Calculated properties

We ran ωB97M-V//ωB97X-D3(BJ) on bond cleavage in gaseous AsFCl₂⁻ yielding AsFCl⁻ and a neutral Cl atom (remark: not checked against measurements) and found that its 0 K dissociation energy is 3.45 eV.